Calculations on a P dopant on a Se site (P_Se) (site 1 of 4) in triclinic Sn3HfSe8 in P-1 (substitution level 1/16) with HSE06+D3(BJ) yield a calculated gap between filled and empty levels of 0.076 eV, a net spin moment of the cell of 1 μB and a largest spin moment on one atom of 0.358 μB.
With WC, we obtain for Zn substituting for In (site 1 of 7) in In7P4As3 in R3m (1 in 21) a calculated gap between filled and empty levels of 0.000 eV.
Calculations on triclinic Sn5InGe6Si4 in P1 (large pair separation) with HSE06 yield a calculated gap between filled and empty levels of 0.000 eV.
With PBEsol, we obtain for a neutral Se-on-S antisite (site 2 of 2) in Pb7S3Se4 in C2/m (28-atom cell) (remark: doubtful: it relaxed to a cell whose proportions differ from the given one's by over 8%) a calculated gap between filled and empty levels of 0.150 eV.
Calculations on a Mn dopant on a Sb site (Mn_Sb) (5-fold site) in stibnite Sb2S3 (substitution level 1/16) with B3PW91 yield a calculated gap between filled and empty levels of 1.198 eV, a net spin moment of the cell of 4 μB and a largest spin moment on one atom of 3.849 μB.
With HISS, we obtain for a Ti dopant on a Zn site (Ti_Zn) in stannite ZnCu2GeS4 (substitution level 1/5) a calculated gap between filled and empty levels of 1.484 eV.
With PBEsol, we obtain for a neutral B-on-S antisite defect (B_S) (site 3 of 6) in triclinic Ag9BS6 in P1 (supercell size: 32 atoms) a calculated gap between filled and empty levels of 0.000 eV.
Calculations on a neutral P-on-Sb antisite defect (P_Sb) (next to 3 Ga and 1 In) in monoclinic Ga3In2P3Sb2 in Cm (supercell size: 30 atoms) with HSE06 yield a calculated gap between filled and empty levels of 0.154 eV.